Calculated properties

Compound, Case, Theory, Remark, Standard-state Gibbs free energy change (25 °C) [kJ mol⁻¹]
"aqueous conversion of [Zn(C6H4O2)(H2O)4] (octahedral, singlet, ligand bound by 2 phenolic O) to [Zn(C6H5O2)(OH)(H2O)2] (trigonal bipyramidal, singlet, ligand bound by 1 phenolic O and 1 phenolic OH, protonated at coordinated phenolic O)", "balanced by liquid water; ligand, in any protonation state: catecholate", ωB97M-V/SMD//B3LYP-D4 with no outer waters, not checked against measurements, 4.1